First-principles data

Sc4Bi3Te (Cmmm), (010) surface
functional: r²SCAN
remark: on the Sc2BiTe side of (010), next to Bi and Sc
barrier to splitting adsorbed N2 in r2SCAN: 1.01 eV
barrier to splitting gaseous N2 in r2SCAN: 1.85 eV

LuCoSi (P4/nmm), (001) surface
functional: r²SCAN
remark: on (001), next to Lu and Si
barrier to splitting adsorbed N2 in r2SCAN: 0.41 eV
energy of N2's fragments side by side in r2SCAN: -2.84 eV

(010) orthorhombic Ba2 Eu1 Zn2 surface (Cmcm)
functional: r²SCAN
remark: on (010), next to Ba and Zn
barrier to splitting adsorbed N2 in r2SCAN: 1.17 eV
energy of N2's fragments side by side in r2SCAN: -2.24 eV
transition-state energy for splitting N2 in r2SCAN: -0.23 eV

(11-20) trigonal Ga2 Hf2 Ru5 surface (P-3m1)
functional: r²SCAN
remark: on (11−20), next to Hf and Ru
barrier to splitting adsorbed N2 in r2SCAN: 0.89 eV
energy of N2's fragments side by side in r2SCAN: -2.32 eV